Within r2SCAN+rVV10, the Mo(110)/w-Al$_{0.67}$Sc$_{0.33}$N(0001)/Mo(110) capacitor in short circuit (8 cation planes thick, ordered alloy with zigzag chains of the rarer cation, bcc Mo strained to fit the film, abrupt single-domain model, polarized from bottom to top, with one N moved from the film's outermost layer into the electrode at the top interface, one per 83 Å², neutral cell) (remark: not checked against measurements) is found to have a reaction energy for nitrogen transfer from the film into the electrode of 2.12 eV, a number of electrons donated by the defect to the bottom electrode's own atoms (Bader analysis) of 0.04, a number of electrons donated by the defect to the top electrode's own atoms (Bader analysis) of -1.22, a QTAIM charge of the moved N of -1.35 e and a distance of the displaced N past the first metallic plane of the electrode of 0.91 Å. the Rh(111)/w-Al$_{0.67}$Sc$_{0.33}$N(0001)/Rh(111) capacitor in short circuit (8 cation planes thick, ordered alloy with zigzag chains of the rarer cation, fcc Rh strained to fit the film, abrupt single-domain model, polarized from bottom to top, with one N moved from the film's outermost layer into the electrode at the top interface, one per 83 Å², neutral cell) was studied in PBEsol on r2SCAN+rVV10 geometries (remark: not checked against measurements), where its reaction energy for nitrogen transfer from the film into the electrode equals 2.26 eV. a shorted capacitor of wurtzite AlN (0001) between RuAl(110) electrodes (8 cation planes thick, CsCl-type RuAl strained to fit the film, abrupt single-domain model, polarized from bottom to top, with one N moved from the film's outermost layer into the electrode at the top interface, one per 83 Å², neutral cell) was studied in PBEsol on r2SCAN+rVV10 geometries (remark: not checked against measurements; the electrode is strained by up to 6.2%; an electrode reconstructed), where its reaction energy for nitrogen transfer from the film into the electrode equals 2.49 eV.